Q: What does HSE06 on r²SCAN geometries give for an O atom (bonded to 3 In; 4.00 Å from the defect) at interstitial H (charge +1; as a hydroxyl; nearest metals Ga at 2.5 Å, Zn at 2.5 Å, Zn at 2.9 Å, In at 3.1 Å and In at 3.4 Å) in a-InGaZnO4 (low density, 5.24 g/cc) (remark: such values missed their lab check; a learned potential made the glass; the sign means little, as η is near 1)?
A: The nuclear quadrupole coupling constant C_Q of ¹⁷O is -5.19 MHz.